DFT results

* gaseous ZnCl2(AsH3), name: (arsine)dichlorozinc: ωB97M-V//ωB97X-D3(BJ) (remark: not checked against measurements; DFT may falsely share the charge between the ion's pieces) AIE (cation is a loosely bound fragment complex) 9.42 eV
* gaseous CH3CH2CH2CO: ωB97M-V//ωB97X-D3(BJ) (remark: not checked against measurements) adiabatic ionization potential 6.59 eV
* gaseous Mg(NMe2), name: (dimethylamido)magnesium: PBE0-D3(BJ)//ωB97X-D3(BJ) (remark: not checked against measurements; a ground state's spin is unsure) adiabatic ionization potential 6.78 eV
* gaseous SiFI2, name: fluorodiiodosilyl radical: B2GP-PLYP-D3(BJ)//ωB97X-D3(BJ) adiabatic ionization potential 7.51 eV
* gaseous TaCl4(dmp), name: tetrachloro(3-dimethylaminopropyl)tantalum: ωB97M-V//ωB97X-D3(BJ) (remark: not checked against measurements; the ion is at best metastable) adiabatic ionization potential 8.26 eV
* gaseous SBr2, name: sulfur dibromide: CCSD(T)//ωB97X-D3(BJ) adiabatic ionization potential 9.21 eV
* gaseous c-C4H8, name: cyclobutane: r2SCAN-D4//ωB97X-D3(BJ) adiabatic ionization potential 9.35 eV
* gaseous PtO3, name: platinum trioxide: CCSD(T)//ωB97X-D3(BJ) adiabatic ionization potential 11.12 eV
* gaseous n-Si4H10, name: tetrasilane: r2SCAN-D4//ωB97X-D3(BJ) adiabatic ionization potential 8.59 eV
* gaseous NHCl, name: chlorohydridonitrogen: CCSD(T)//ωB97X-D3(BJ) (remark: not checked against measurements; a ground state's spin is unsure) adiabatic ionization potential 10.52 eV
* gaseous C2Cl4, name: tetrachloroethylene: r2SCAN-D4//ωB97X-D3(BJ) adiabatic ionization potential 8.80 eV
* gaseous Ir(C2H4)2, name: bis(ethylene)iridium: ωB97M-V//ωB97X-D3(BJ) (remark: not checked against measurements; a ground state's spin is unsure; the ion may have a lower form) adiabatic ionization potential 7.59 eV